{"formula": "Zr6ZnGa", "sg": "P4/mmm", "xc": "r²SCAN", "formation energy [eV/atom]": -0.2}
{"formula": "ZrFeSi", "sg": "Pnma", "case": "double counting: fixed, kelvin: 600", "xc": "r²SCAN+DMFT at 600 K with a fixed double counting, paramagnetic", "paramagnet's gap by DMFT [eV]": 0.0}
{"formula": "RbNaS", "sg": "P4/nmm", "xc": "r²SCAN+rVV10", "density [g/cm³]": 2.86, "energy above competing phases [meV/atom]": -48, "cohesive energy [eV/atom]": 2.98}
{"formula": "Mn6Co5In", "sg": "Cmmm", "xc": "r²SCAN", "volume [Å³/atom]": 13}
{"formula": "ordered TiGe0.25Si1.75", "sg": "I212121", "xc": "r²SCAN", "magnetic moment [μB/atom]": 0.0}
{"formula": "Tm2GeI2", "sg": "R-3m", "xc": "r²SCAN+rVV10", "density [g/cm³]": 7.10, "energy above competing phases [meV/atom]": -59}
{"formula": "SrMg2Bi2", "sg": "P-3m1", "xc": "r²SCANh", "volume [Å³/atom]": 32}
{"formula": "BeO", "sg": "F-43m", "experiment": "BeO (P63mc): band gap = 10.6 eV", "xc": "HSE", "calculated least direct gap [eV]": 9.52}